ωB97X-D3(BJ) predicts that gaseous GaH(NH2)2⁻ (doublet, anion of: diamidohydridogallium) (remark: the ion is at best metastable) has a zero-point vibrational energy of 1.509 eV, a lowest normal-mode frequency (harmonic) of 81 1/cm and a highest vibrational frequency in the harmonic approximation of 3603 1/cm.

B3LYP-D4/C-PCM predicts that the transition state in the aqueous cleavage of the Si-Si bond of Si(SiH3)(OH)2-SiH3 (a cluster model of silicon) by HCl (3 further explicit waters, etchant at 1 mol/L, its parts already together, direct path with no adduct; at this point: Si-Cl forms, Si-Si breaks and 3 H transfers) has an internuclear distance of the scissile Si–Si bond to the leaving group of 3.450 Å, a magnitude of the unstable-mode frequency of 36 1/cm, a d(Si–Cl) of the forming bond of 2.092 Å and an angle of the bond being formed to the leaving-group bond of 172 degrees.

r2SCAN+rVV10 gives a shorted capacitor of polar (Pca21) Hf0.5Zr0.5O2 (111) between Ru(0001) electrodes (6 cation planes thick, ordered alloy, hcp Ru strained to fit the film, abrupt single-domain model, polarization counted from cubic fluorite, with Y in place of all the outermost cations and 1/2 O removed for each outermost cation at its top interface, polarized away from the top interface, planes counted from the interface that the polarization points away from) (remark: not checked against measurements) a DOS at the Fermi level in cation layer 1 of 0.067 per eV per cation, a DOS at the Fermi level in cation layer 2 of 0.0020 per eV per cation, a DOS at the Fermi level in cation layer 3 of 9.8e-05 per eV per cation, a DOS at the Fermi level in cation layer 4 of 0.00029 per eV per cation, a DOS at the Fermi level in cation layer 5 of 0.0056 per eV per cation and a DOS at the Fermi level in cation layer 6 of 0.11 per eV per cation.

r2SCAN+rVV10 predicts that rutile TiO2 with 4 Al for Ti and 2 O vacancies in 12 formula units (one quasi-random cell, stress-free, space group Pm, the ideal rutile cell's axes a ≤ b) (remark: this method missed its lab check; undoped rutile TiO2 comes out much too soft) has a wavenumber of the soft transverse optical phonon polarised along a of 64 1/cm, a soft-mode frequency (E ∥ b) of 64 1/cm, a polar soft-mode frequency ω<sub>SM</sub> along c of 192 1/cm, a relative contribution of the soft mode to the lattice dielectric constant along a of 0.18, a soft-mode fraction of the ionic dielectric constant along b of 0.18 and a soft-mode fraction of the ionic dielectric constant along c of 0.13.

r2SCAN ΔSCF predicts that a gallium self-interstitial (Ga<sub>i</sub>) in zincblende gallium(III) phosphide (charge +1, atom: P with 5 Ga at 2.37 to 2.75 Å, 2.8 Å from the defect) (remark: such values missed their lab check, which had only other elements) has a P 2p XPS chemical shift relative to the defect-free host of 0.38 eV, a P 2p BE shift due to initial-state effects, relative to the perfect lattice of 0.53 eV and a screening contribution to the P 2p binding-energy shift with respect to the pristine crystal of -0.15 eV.

RPBE//r2SCAN+rVV10 gives the removal of one surface atom as SiBr4(g) on Si(110):H, one H on each top Si atom, after substituting Br for 9.6 H per nm² (1.25 nm² surface cell) (remark: not checked against measurements; a rebuilt layer, which a real surface needn't reach; an upper bound) a ΔE<sub>rem</sub> (minimum over sites found, any ligands supplied by the surface) of 1.65 eV.

rev-vdW-DF2 predicts that Mo(CO)6 adsorbed on the Mo/N-terminated (001) surface of β-Mo2N has a shortest Mo(adsorbate)–Mo(surface) bond length of 2.89 Å, a shortest C–Mo bond length between adsorbate and surface of 2.11 Å, a shortest O–Mo bond length between adsorbate and surface of 2.14 Å, a r<sub>max</sub>(Mo–C), adsorbate-internal bonds of 2.35 Å and a r<sub>max</sub>(C–O), adsorbate-internal bonds of 1.35 Å.

ωB97M-V/SMD//B3LYP-D4 with 12 explicit outer waters gives the aqueous equilibrium [Ru(NH3)2(H2O)4]²⁺ + NH3 ⇌ [Ru(NH3)3(H2O)3]²⁺ + H2O (remark: this method missed its lab check; the method's mean absolute error on like measurements is 1.8 log units) a log10 of the stability constant at 25 °C of 6.1 and a standard reaction Gibbs energy at 25 °C of -34.6 kJ/mol.

ωB97M-V//ωB97X-D3(BJ) gives gaseous ZrCp(OH) (name: (cyclopentadienyl)(hydroxo)zirconium) a ΔE<sub>relax</sub> (cation, neutral geometry → cation geometry) of -0.04 eV.

rev-vdW-DF2 with HSE06 band edges predicts that a substitutional sulfur impurity at the nitrogen site (S<sub>N</sub>) in α-trisilicon tetranitride (space group P31c) (6c site, 3 silicon neighbours, average distance 1.73 Å, chemical potentials fixed at the pure-element values) (remark: not converged with the cell's size; not checked against measurements) has a formation energy with the Fermi level at midgap of 4.13 eV and a most stable charge state with the Fermi level at midgap of 1 e.

RPBE + defect scattering theory predicts that a substitutional platinum dopant (Pt<sub>Ru</sub>) in ruthenium metal (Ru) (space group P6<sub>3</sub>/mmc) has a direction-averaged residual resistivity per atomic percent in the dilute limit of 1.26 μΩ cm per at.%.

DFT (PBEsol) gives polar orthorhombic (Pca21) Hf0.5Zr0.5O2 with Al on 12.5% of the cation sites, Ge on 6.25% of the cation sites and compensating vacancies on 3.12% of the O sites (stress-free, one quasi-random Hf13Zr13Al4Ge2O62 cell, single domain, axis 1 the long one and 3 along the polarization as counted from fluorite) (remark: not checked against measurements; the polar phase is strongly distorted) an elastic modulus C44 of 69 GPa, an elastic modulus C55 of 38 GPa and an elastic modulus C66 of 82 GPa.

r2SCAN+rVV10 gives the reaction HfCp2Cl2 → C10H9Cl2Hf* + H* (by C-H scission; HfCp2Cl2 = dichlorobis(cyclopentadienyl)hafnium) on bare Mo(110) (1.12 nm² cell) (remark: not checked against measurements) an adsorbed-product state energy with respect to the isolated reactants (with annealing of the surface) of -4.61 eV.

rev-vdW-DF2 gives CH<sub>3</sub>CHCHC on tetragonal WSi<sub>2</sub>(112) with Si termination a shortest C–Si bond length between adsorbate and surface of 1.86 Å, a shortest C–W bond length between adsorbate and surface of 2.29 Å, a d<sub>max</sub>(C-C) within the adsorbate of 1.52 Å and an internal C-H bond length of the adsorbate of 1.10 Å.

RPBE//r2SCAN+rVV10 gives the reaction CH3* → CH3(g) (desorption of a radical) at a surface Ga atom on otherwise clean GaAs(001)-c(4×4)α (a neighbouring As bears nothing, the dimer is the middle one of its block, 1.28 nm² cell) (remark: not checked against measurements) a desorption reaction energy of 1.64 eV.

harmonic transition-state theory on optB88-vdW//rev-vdW-DF2 predicts that MoOCl<sub>3</sub>_ads → MoCl<sub>3</sub>_ads + O_ads on silicon-terminated tetragonal MoSi<sub>2</sub>(112) (remark: the same calculation in rev-vdW-DF2 missed its lab check on barriers; the saddle has no imaginary mode on a rigid slab; it probably has a faster way to split) has a base-10 logarithm of the forward reaction rate constant in s⁻¹ at 200 °C of 9.0, a base-10 logarithm of the forward reaction rate constant in s⁻¹ at 300 °C of 9.6, a base-10 logarithm of the forward reaction rate constant in s⁻¹ at 400 °C of 10.1, a log₁₀(k_−1/s⁻¹), reverse step, per site with θ = 1 for each reacting adsorbate, T = 300 °C of 0.0 and a log10 of the probability of reaction per surface impingement from the gas at 300 °C of 0.0.

scalar-relativistic PBE0 gives an isolated pair of neutral Ar and Co atoms (lowest electronic state found, head-on collision, by centre-of-mass energy) (remark: not checked against measurements) a minimum internuclear distance at a collision energy of 1000 eV of 0.4884 Å and a minimum internuclear distance at a collision energy of 3000 eV of 0.3269 Å.

B3LYP-D4/C-PCM gives the aqueous silicon oxynitride etch step in which water breaks the Si-N bond of the model cluster Si(NHSiH<sub>3</sub>)(OSiH<sub>3</sub>)(OH)-NHSiH<sub>3</sub> with the help of H<sub>3</sub>PO<sub>4</sub> (associative pathway, 3 additional explicit waters, etchant concentration 1 mol/L) (remark: this method missed its lab check; ωB97M-V's Si-N barriers are far below those from measured etch rates) a free energy rise between the two structures that determine the ωB97M-V barrier (25 °C) of 45.6 kJ/mol.

DFT (PBEsol) predicts that substitutional P on the Cu site at the 1/2⟨110⟩ 60° dislocation in copper (Cu) (space group Fm-3m) (Burgers vector b = 1/2⟨110⟩, ξ = ⟨110⟩, glide on (111), linear defect density of 1 per 7.6 Å) (remark: the same calculation in r2SCAN missed its lab check) has a binding energy to the dislocation (positive = attractive) of 0.28 eV.

a mean-field microkinetic model on optB88-vdW//rev-vdW-DF2 (worse than guessing on published processes) predicts that thermal ALD of IrSi on Si-terminated IrSi(011) (b < a < c setting) using IrCl3 followed by SiH3CH3 (doses: 10 Pa for 2 s then 100 Pa for 10 s, with 5 s purges) (remark: this model missed its lab check; growth from the precursor alone may be false; some by-products' volatility is assumed; saturation is unsure, as dense layers rebuild the surface; unlimited, CVD-like growth from an endless supply of gas; the amount may depend on the film's assumed reach) has a net Ir deposition per ALD cycle at 300 °C of 81 atoms/nm² and a net Si deposition per ALD cycle at 300 °C of 90 atoms/nm².

DFT (PBEsol) predicts that La-doped tetragonal (P42/nmc) HfO<sub>2</sub> with La on 6.25% of cation sites and compensating vacancies on 1.56% of O sites (relaxed lattice parameters and positions (zero stress), one Hf<sub>30</sub>La<sub>2</sub>O<sub>63</sub> SQS, no configurational averaging) (remark: not checked against measurements; the tetragonal cell is distorted, and is tetragonal only on average) has an average high-frequency dielectric constant ε<sub>∞</sub> of 5.13.

PBE0-D3(BJ)//ωB97X-D3(BJ) gives the gas-phase dissociative ionization e⁻ + ZnMe(NHMe) → Zn(NHMe)⁺ + CH3 + 2 e⁻ (remark: not checked against measurements; a ground state's spin is unsure) a thermochemical onset at 0 K of 10.77 eV.

ωB97M-V//ωB97X-D3(BJ) gives the gas-phase reaction SiCl3(CH2CH2CH3) + Si(OH)(OSiH3)3 → Si(OSiH3)3(OSiCl2(CH2CH2CH3)) + HCl (second reactant: a molecular model of a lone silanol; surface modeled: silica) an Eckart κ(T) for the highest transition state at T = 100 °C of 1, an Eckart κ(T) for the highest transition state at T = 200 °C of 1, an Eckart κ(T) for the highest transition state at T = 300 °C of 1 and an Eckart κ(T) for the highest transition state at T = 400 °C of 1.

harmonic transition-state theory on RPBE//rev-vdW-DF2 predicts that the loss of one H atom from adsorbed CH<sub>3</sub>C(C)CH to the Ir(111) surface, leaving CH<sub>3</sub>C(C)C* and H* has a base-10 logarithm of the forward reaction rate constant in s⁻¹ at 200 °C of 4.6, a base-10 logarithm of the forward reaction rate constant in s⁻¹ at 300 °C of 6.1, a base-10 logarithm of the forward reaction rate constant in s⁻¹ at 400 °C of 7.1 and a log₁₀(k_−1/s⁻¹), reverse step, per site with θ = 1 for each reacting adsorbate, T = 300 °C of 8.4.